Computed values

HSE predicts that Mg3WO6 (space group P21/c, monoclinic) has a formation energy of -2.53 eV per atom.